## orthorhombic SiGe₇ (No. 35), manganese dopant on a germanium site (MnGe) (site 4 of 4), -1% biaxial strain in the (110) plane, 1/28 doping
DFT (PBE) results
total spin moment m_s of the cell: 3 μ_B
maximum atom-resolved spin moment: 3.710 μ_B

## MnNiCl4, In substituting for Mn in a sheet, 25% In
r2SCAN+rVV10 results
total spin moment m_s of the cell: 22 μ_B
maximum atom-resolved spin moment: 4.386 μ_B

## VNbO4 (Imm2), F substituting for O (next to 1 Nb and 2 V), 6.25% F
vdW-DF-cx results
total spin moment m_s of the cell: 8.629 μ_B
maximum atom-resolved spin moment: 1.664 μ_B

## Al4Se3S (P3m1), Zn substituting for Al (site 2 of 4), 1 in 16
LAK results
remark: doubtful: the moment doesn't fit the electron count, so bands are partly filled on this k-mesh
total spin moment m_s of the cell: 0.569 μ_B
maximum atom-resolved spin moment: 0.036 μ_B

## trigonal In₂AlN₃ (No. 156), neutral indium vacancy (VIn) (site 1 of 2), 24-atom host supercell
DFT (PBEsol) results
total spin moment m_s of the cell: 3 μ_B
maximum atom-resolved spin moment: 0.468 μ_B

## ReO3-type WO₃, neutral tungsten vacancy (VW), 32-atom host supercell
DFT (PBE) results
total spin moment m_s of the cell: 6 μ_B
maximum atom-resolved spin moment: 0.869 μ_B

## orthorhombic MgCdF₄ (No. 65), neutral fluorine vacancy (VF) (4-fold site), +1.5% biaxial strain in the (010) plane ({110} in the parent tetragonal cell), 24-atom supercell
PBE+D3 results
remark: doubtful
total spin moment m_s of the cell: 0.000 μ_B
maximum atom-resolved spin moment: 0.000 μ_B

## wurtzite AlAs (P63mc), neutral Al vacancy, 72-atom cell
DFT (PBE) results
remark: doubtful
total spin moment m_s of the cell: 0.252 μ_B
maximum atom-resolved spin moment: 0.046 μ_B

## orthorhombic Sc₂InAlN₄ (No. 25), cadmium dopant on an aluminum site (CdAl), 1-in-4 replacement
DFT-LDA results
remark: doubtful
total spin moment m_s of the cell: 0.403 μ_B
maximum atom-resolved spin moment: 0.076 μ_B

## Cu2InGaO4 (Pmma), neutral Cu vacancy (site 2 of 2), 32-atom cell
DFT (PBEsol) results
total spin moment m_s of the cell: 1 μ_B
maximum atom-resolved spin moment: 0.138 μ_B

## tetragonal KNa₂AsO₄ (No. 121), silicon dopant on an arsenic site (SiAs), 1-in-4 replacement
DFT (PBEsol) results
total spin moment m_s of the cell: 1 μ_B
maximum atom-resolved spin moment: 0.184 μ_B

## EuIn2As2 (P63/mmc), neutral In interstitial, 30-atom cell
DFT (PBEsol) results
total spin moment m_s of the cell: 41.49 μ_B
maximum atom-resolved spin moment: 6.739 μ_B

## Bi₂Se₃, antimony dopant on a selenium site (SbSe) (3-fold site) in a sheet, Sb doping level: 4.76%
WC results
remark: doubtful
total spin moment m_s of the cell: 0.003 μ_B
maximum atom-resolved spin moment: 0.001 μ_B

## trigonal InGa₃TeSe₃ (No. 156), bismuth dopant on a selenium site (BiSe) (site 2 of 3), Bi doping level: 8.33%
r2SCAN+D3(BJ) results
remark: doubtful
total spin moment m_s of the cell: 0.452 μ_B
maximum atom-resolved spin moment: 0.042 μ_B

## LiZnPS4 (I-4), Sn substituting for P, 1 in 5
r2SCAN meta-GGA results
total spin moment m_s of the cell: 0.911 μ_B
maximum atom-resolved spin moment: 0.072 μ_B

## trigonal In₄Ga₄SSe₇ (No. 156), zinc dopant on an indium site (ZnIn) (site 2 of 4), Zn doping level: 25%
DFT-LDA results
remark: doubtful
total spin moment m_s of the cell: 0.142 μ_B
maximum atom-resolved spin moment: 0.025 μ_B

## wurtzite MgTe (No. 186), phosphorus dopant on a tellurium site (PTe), 12.5% P doping, -0.75% biaxial strain in the (0001) plane
r2SCAN+D3(BJ) results
remark: doubtful: the moment doesn't fit the electron count, so bands are partly filled on this k-mesh
total spin moment m_s of the cell: 0.772 μ_B
maximum atom-resolved spin moment: 0.155 μ_B

## monoclinic MgZnO₂ (No. 8), neutral zinc vacancy (VZn) (site 2 of 3), 36-atom host supercell
DFT (PBEsol) results
total spin moment m_s of the cell: 2 μ_B
maximum atom-resolved spin moment: 0.262 μ_B

## IrCo2NiAl4 (P4/mmm), Zn substituting for Ni, 1 in 4
DFT-LDA results
remark: doubtful
total spin moment m_s of the cell: 0.001 μ_B

## tetragonal scheelite BiVO₄, chlorine dopant on an oxygen site (Cl(O)), Cl doping level: 6.25%
DFT-LDA results
total spin moment m_s of the cell: 1 μ_B
maximum atom-resolved spin moment: 0.975 μ_B

## tetragonal GeSiC₂ (No. 115), gallium dopant on a germanium site (GaGe), 1-in-8 replacement
DFT (PBE) results
remark: doubtful
total spin moment m_s of the cell: 0.305 μ_B
maximum atom-resolved spin moment: 0.012 μ_B

## monoclinic Sn₂GeSi₅ (No. 8), neutral tin vacancy (VSn) (site 3 of 4), 48-atom host supercell
r2SCAN meta-GGA results
remark: doubtful
total spin moment m_s of the cell: 0.335 μ_B
maximum atom-resolved spin moment: 0.041 μ_B

## Mg4TeSe3 (R3m), As substituting for Se (site 1 of 3), under -3% of biaxial strain in the (0001) plane (on the ordered crystal's own axes), 1 in 12
PBE+D3(BJ) results
remark: doubtful: the moment doesn't fit the electron count, so bands are partly filled on this k-mesh
total spin moment m_s of the cell: 0.560 μ_B
maximum atom-resolved spin moment: 0.138 μ_B

## GeSi2N4 (I-42d), Al substituting for Ge, 1 in 4
DFT (PBE) results
total spin moment m_s of the cell: 1 μ_B
maximum atom-resolved spin moment: 0.059 μ_B

## orthorhombic CdZnO₂ (No. 25), neutral zinc vacancy (VZn), +1% biaxial epitaxial strain on (100) (ordered-phase indexing), 32-atom simulation cell
DFT (PBE) results
remark: doubtful: the moment doesn't fit the electron count, so bands are partly filled on this k-mesh
total spin moment m_s of the cell: 1.646 μ_B
maximum atom-resolved spin moment: 0.185 μ_B

## CsLuAsBr (P-6m2), neutral O interstitial, 32-atom cell
BLYP results
remark: doubtful: the moment doesn't fit the electron count, so bands are partly filled on this k-mesh
total spin moment m_s of the cell: 1.899 μ_B
maximum atom-resolved spin moment: 1.007 μ_B

## trigonal SnSi₄C₅ (No. 156), neutral fluorine interstitial (Fᵢ), 30-atom host supercell
WC results
remark: doubtful
total spin moment m_s of the cell: 0.001 μ_B
maximum atom-resolved spin moment: 0.000 μ_B

## rhombohedral GaAl₂B₂N₅ (No. 160), carbon dopant on a nitrogen site (CN) (site 3 of 5), C doping level: 20%
vdW-DF-cx results
remark: doubtful
total spin moment m_s of the cell: 0.210 μ_B
maximum atom-resolved spin moment: 0.163 μ_B

## M'-YTaO₄, chlorine dopant on an oxygen site (ClO) (4-fold site), 1-in-16 replacement
WC results
total spin moment m_s of the cell: 1 μ_B
maximum atom-resolved spin moment: 0.491 μ_B

## MoSe₂, vanadium dopant on a molybdenum site in a sheet, V doping level: 14.3%
r2SCAN meta-GGA results
remark: doubtful
total spin moment m_s of the cell: 0.997 μ_B
maximum atom-resolved spin moment: 0.588 μ_B

## Cs3RbF4 (Pm-3m), neutral F vacancy (next to 6 Cs), 32-atom cell
r2SCAN meta-GGA results
total spin moment m_s of the cell: 1 μ_B
maximum atom-resolved spin moment: 0.022 μ_B

## monoclinic In₅Al₂As₇ (No. 8), neutral arsenic vacancy (VAs) (site 2 of 7), 42-atom host supercell
DFT (PBE) results
remark: doubtful: the moment doesn't fit the electron count, so bands are partly filled on this k-mesh
total spin moment m_s of the cell: 0.556 μ_B
maximum atom-resolved spin moment: 0.055 μ_B